Simulation summary

compound, system, theory, remark, D(0 K) [eV]
the gas-phase dissociation LaO(OH)⁻ → La(OH)⁻ + O, -, ωB97M-V//ωB97X-D3(BJ), not checked against measurements, 7.32
the gas-phase dissociation MoO2Et⁻ (rearranged) → MoO2⁻ + C2H5, -, ωB97M-V//ωB97X-D3(BJ), not checked against measurements, 3.74
gas-phase dissociation SbH2(OMe)⁻ → SbH2 + OCH3⁻, -, ωB97M-V//ωB97X-D3(BJ), not checked against measurements, 1.21
unimolecular decomposition GeCl(OH)⁻ → OH + GeCl⁻ in vacuum, -, ωB97M-V//ωB97X-D3(BJ), not checked against measurements, 3.96
CrOCl4⁻(g) → CrCl4⁻(g) + O(g), -, ωB97M-V//ωB97X-D3(BJ), not checked against measurements; far from the other functionals, 2.80
CoF⁺ + O dissociation pathway of isolated CoOF⁺, -, ωB97M-V//ωB97X-D3(BJ), "not checked against measurements; unsure, as CCSD(T) disagrees; a ground state's spin is unsure; spin-contaminated", 1.41
unimolecular decomposition AsO(OH)⁻ → OH + AsO⁻ in vacuum, -, ωB97M-V//ωB97X-D3(BJ), not checked against measurements, 3.55
the gas-phase dissociation WO2S⁺ → WO2⁺ + S, -, ωB97M-V//ωB97X-D3(BJ), not checked against measurements, 3.54
the gas-phase dissociation Ti(O)H2⁺ (rearranged) → TiH2 + O⁺, -, ωB97M-V//ωB97X-D3(BJ), "not checked against measurements; unsure, as CCSD(T) disagrees", 13.50
the gas-phase dissociation HfF2Cl2⁻ → HfFCl2⁻ + F, -, ωB97M-V//ωB97X-D3(BJ), not checked against measurements, 6.37
SiFBr2I⁻(g) → SiBr2I⁻(g) + F(g), -, ωB97M-V//ωB97X-D3(BJ), not checked against measurements, 4.40
InCl2(PH3)⁻ + Cl dissociation channel of gas-phase InCl3(PH3)⁻ (a loose complex of fragments), -, ωB97M-V//ωB97X-D3(BJ), not checked against measurements, 2.78
the gas-phase dissociation Ti(NMe2)3⁺ → Ti(NMe2)2⁺ + NMe2, -, ωB97M-V//ωB97X-D3(BJ), not checked against measurements, 3.51
gas-phase dissociation MoCl4(NMe2)⁺ → MoCl3(NMe2) + Cl⁺, -, ωB97M-V//ωB97X-D3(BJ), not checked against measurements, 6.63
gas-phase dissociation MoH2Cl4⁺ (in loosely held pieces) → MoHCl4 + H⁺, -, ωB97M-V//ωB97X-D3(BJ), not checked against measurements, 7.65
CCl2⁻(g) → CCl⁻(g) + Cl(g), -, ωB97M-V//ωB97X-D3(BJ), not checked against measurements, 3.72
gas-phase dissociation GeCl(OMe)⁻ → GeCl⁻ + OCH3, -, ωB97M-V//ωB97X-D3(BJ), not checked against measurements, 3.41
gas-phase dissociation BMe2(NSi2H6)⁻ → BMe(NSi2H6) + CH3⁻, -, ωB97M-V//ωB97X-D3(BJ), not checked against measurements; the ion is at best metastable, 3.51
gas-phase dissociation SnHMe2⁻ → SnMe2 + H⁻, -, ωB97M-V//ωB97X-D3(BJ), not checked against measurements, 2.79
the gas-phase dissociation RhBr3⁺ → RhBr2 + Br⁺, -, ωB97M-V//ωB97X-D3(BJ), not checked against measurements; a ground state's spin is unsure; the ion may have a lower form, 3.54
gas-phase dissociation c-C4H3F5⁺ → C4H2F5 (SMILES FC1[CH]C(F)(F)C1(F)F) + H⁺, "parent molecule: 1,1,2,2,3-pentafluorocyclobutane", ωB97M-V//ωB97X-D3(BJ), not checked against measurements, 7.40
the gas-phase dissociation GeF4(NH3)⁻ (in loosely held pieces) → GeF3(NH3)⁻ (as loosely held pieces) + F, -, ωB97M-V//ωB97X-D3(BJ), not checked against measurements, 2.83
gas-phase dissociation Hmmp⁺ → (CH3)2COH⁺ + CH2OMe, parent molecule: 1-methoxy-2-methyl-2-propanol, ωB97M-V//ωB97X-D3(BJ), not checked against measurements, 0.84
gas-phase dissociation ReO3(OMe)⁻ → ReO3 + OCH3⁻, -, ωB97M-V//ωB97X-D3(BJ), not checked against measurements, 4.16